Computed values

an O vacancy with added SH near the interface of amorphous SiO2 on amorphous InGaZnO4 (1.3 Å into the amorphous InGaZnO4 from interface 1) was studied in HSE (remark: one site in one model; the glass itself may hold the carrier; the passivant doesn't stay bonded at the defect; includes a wider rearrangement of the stack; an unsure charge correction; this method missed its lab check), where its transition level above valence band of amorphous InGaZnO4 (+6/+5) equals 0.47 eV and its transition level above valence band of amorphous InGaZnO4 (+5/+1) equals 1.85 eV.
Within HSE, extra O atom at an interstitial site near the amorphous HfO2/amorphous InGaZnO4 interface (3.2 Å into the amorphous HfO2 from interface 2, bonded to 1 Hf + 1 O at charge +2, bonded to 1 Ga + 2 In + 1 Zn at charge -2) (remark: one site in one model; a metastable level; not converged with the cell's size; its depth differs with its charge; this method missed its lab check) is found to have a transition level above valence band of amorphous InGaZnO4 (+2/+1) of 1.56 eV, a transition level below conduction band of amorphous InGaZnO4 (+2/+1) of 1.07 eV, a transition level above valence band of amorphous HfO2 (+2/+1) of 1.06 eV and a transition level below conduction band of amorphous HfO2 (+2/+1) of 4.50 eV.
Within HISS, V_O+SH near the interface of amorphous Al2O3 on amorphous InGaZnO4 (distance from interface 1 into the amorphous Al2O3: 0.6 Å) (remark: one site in one model; the passivant doesn't stay bonded at the defect; the defect moves or rebonds away from this site; includes a wider rearrangement of the stack; its depth differs with its charge; the same calculation in HSE06 missed its lab check) is found to have a transition level above valence band of amorphous InGaZnO4 (+5/+3) of 1.67 eV.